With transition-state theory on rev-vdW-DF2//r²SCAN+rVV10 (no better than guessing on published processes), we obtain for the initial uptake of (2,4-dimethylpentadienyl)(ethylcyclopentadienyl)ruthenium after the inhibitor acetic acid (100 Pa; a layer with a one-molecule gap in each cell wherever it stays) on clean TiN(100) vs. amorphous Si3N4 (4.3 NH2/nm², 4.3 NH/nm²) (P_prec = 10 Pa) (remark: this method missed its lab check on sticking probabilities; first steps on ideal surfaces, not a film's selectivity; one patch of a glass that a learned potential made; the slab has a lower form; this approach missed its lab check on selectivity; uptake on Si3N4 is rough; uptake on TiN(100) is rough) a lg of the uptake rate on TiN(100) relative to that on Si3N4, at 150 °C of -2.1, a lg of the uptake rate on TiN(100) relative to that on Si3N4, at 250 °C of -1.5 and a lg of the uptake rate on TiN(100) relative to that on Si3N4, at 350 °C of -1.1.